gas-phase dissociative electron attachment e⁻ + toluene → C7H7⁻ (SMILES Cc1[c]cccc1) + H
functional: r²SCAN-D4//ωB97X-D3(BJ)
remark: not checked against measurements
thermochemical threshold Eth(0 K): 3.68 eV

gas-phase dissociative electron attachment e⁻ + SnMe2I → SnMe2 + I⁻
functional: B2GP-PLYP-D3(BJ)//ωB97X-D3(BJ)
remark: not checked against measurements
thermochemical threshold Eth(0 K): -1.05 eV

the gas-phase dissociative electron attachment e⁻ + SiFClBr2 → SiFClBr⁻ + Br
functional: B2GP-PLYP-D3(BJ)//ωB97X-D3(BJ)
remark: not checked against measurements
thermochemical threshold Eth(0 K): 1.11 eV

the gas-phase ion-pair formation e⁻ + CF3NO → CF3⁻ + NO⁺ + e⁻, parent molecule: trifluoronitrosomethane
functional: CCSD(T)//ωB97X-D3(BJ)
remark: not checked against measurements
thermochemical threshold Eth(0 K): 9.16 eV

the gas-phase dissociative ionization e⁻ + SiMeF3 → SiMeF2 + F⁺ + 2 e⁻
functional: B2GP-PLYP-D3(BJ)//ωB97X-D3(BJ)
remark: not checked against measurements
thermochemical threshold Eth(0 K): 24.36 eV

gas-phase ion-pair formation e⁻ + InH3(PMe3) → InH3⁻ + PMe3⁺ + e⁻
functional: r²SCAN-D4//ωB97X-D3(BJ)
remark: not checked against measurements
thermochemical threshold Eth(0 K): 7.78 eV

gas-phase dissociative ionization e⁻ + MeNO2 → CH2NO2 + H⁺ + 2 e⁻, parent molecule: nitromethane
functional: B2GP-PLYP-D3(BJ)//ωB97X-D3(BJ)
remark: this method's mean absolute error is over its lab check's limit
thermochemical threshold Eth(0 K): 17.79 eV

Br-loss channel forming YBr⁻ in DEA to gaseous YBr2
functional: r²SCAN-D4//ωB97X-D3(BJ)
remark: not checked against measurements
thermochemical threshold Eth(0 K): 3.67 eV

the gas-phase dissociative ionization e⁻ + SiMe2Br2 → SiMeBr2 + CH3⁺ + 2 e⁻
functional: B2GP-PLYP-D3(BJ)//ωB97X-D3(BJ)
remark: not checked against measurements
thermochemical threshold Eth(0 K): 13.58 eV

gas-phase reaction e + PbOCl2 → PbOCl⁺ + Cl + 2e with rearrangement of the fragment ion
functional: B2GP-PLYP-D3(BJ)//ωB97X-D3(BJ)
remark: not checked against measurements
thermochemical threshold Eth(0 K): 9.99 eV

the gas-phase dissociative electron attachment e⁻ + SiCl(NH2) → Si(NH2)⁻ + Cl
functional: ωB97M-V//ωB97X-D3(BJ)
remark: not checked against measurements; a ground state's spin is unsure
thermochemical threshold Eth(0 K): 4.68 eV

the gas-phase ion-pair formation e⁻ + CuHF → CuF⁺ + H⁻ + e⁻
functional: ωB97M-V//ωB97X-D3(BJ)
remark: not checked against measurements
thermochemical threshold Eth(0 K): 11.49 eV

gas-phase dissociative ionization e⁻ + Mo(MeCp)(CO) → Mo(CO) + MeCp⁺ + 2 e⁻
functional: B2GP-PLYP-D3(BJ)//ωB97X-D3(BJ)
remark: not checked against measurements; a ground state's spin is unsure; spin-contaminated
thermochemical threshold Eth(0 K): 12.43 eV

gas-phase dissociative ionization e⁻ + 1,4-C6H4(NH2)2 → C6H6N⁺ (SMILES Nc1cc[c]cc1) + NH2 + 2 e⁻, parent molecule: 1,4-diaminobenzene
functional: PBE0-D3(BJ)//ωB97X-D3(BJ)
thermochemical threshold Eth(0 K): 11.87 eV

gas-phase dissociative ionization e⁻ + MoCp2Br2 → MoCp2Br⁺ + Br + 2 e⁻
functional: PBE0-D3(BJ)//ωB97X-D3(BJ)
remark: not checked against measurements; a ground state's spin is unsure
thermochemical threshold Eth(0 K): 8.65 eV

electron-attachment-induced NH3 loss from gas-phase HfCl4(NH3) giving HfCl4⁻
functional: B2GP-PLYP-D3(BJ)//ωB97X-D3(BJ)
remark: not checked against measurements
thermochemical threshold Eth(0 K): -0.07 eV

gas-phase dissociative ionization e⁻ + VO(OMe)2 → V(OMe)2 + O⁺ + 2 e⁻
functional: CCSD(T)//ωB97X-D3(BJ)
remark: not checked against measurements; a large triples correction
thermochemical threshold Eth(0 K): 19.78 eV

dissociative electron ionisation of an isolated AsH2(SiH3) molecule giving neutral AsH(SiH3), H⁺ and 2 outgoing electrons
functional: r²SCAN-D4//ωB97X-D3(BJ)
remark: not checked against measurements
thermochemical threshold Eth(0 K): 16.64 eV

gas-phase dissociative electron attachment e⁻ + Rh(hfac)(CO)2 → Rh(CO)2 + hfac⁻, hfac: hexafluoroacetylacetonato
functional: B2GP-PLYP-D3(BJ)//ωB97X-D3(BJ)
remark: not checked against measurements
thermochemical threshold Eth(0 K): 0.46 eV

the gas-phase dissociative ionization e⁻ + MnH(CO)4 → Mn(CO)4⁺ + H + 2 e⁻
functional: PBE0-D3(BJ)//ωB97X-D3(BJ)
remark: not checked against measurements; a ground state's spin is unsure
thermochemical threshold Eth(0 K): 9.64 eV

gas-phase dissociative ionization e⁻ + SiCl2(NCMe) → SiCl(NCMe) + Cl⁺ + 2 e⁻, NCMe: acetonitrile
functional: r²SCAN-D4//ωB97X-D3(BJ)
remark: not checked against measurements
thermochemical threshold Eth(0 K): 16.88 eV

dissociative electron ionisation of an isolated CHFBrI molecule giving neutral CFBrI, H⁺ and 2 outgoing electrons
functional: ωB97M-V//ωB97X-D3(BJ)
thermochemical threshold Eth(0 K): 17.52 eV

the gas-phase dissociative ionization e⁻ + ZnClBr → ZnCl⁺ + Br + 2 e⁻
functional: B2GP-PLYP-D3(BJ)//ωB97X-D3(BJ)
remark: not checked against measurements
thermochemical threshold Eth(0 K): 12.72 eV

gas-phase dissociative electron attachment e⁻ + GeMeCl → GeCl + CH3⁻
functional: PBE0-D3(BJ)//ωB97X-D3(BJ)
remark: not checked against measurements
thermochemical threshold Eth(0 K): 2.73 eV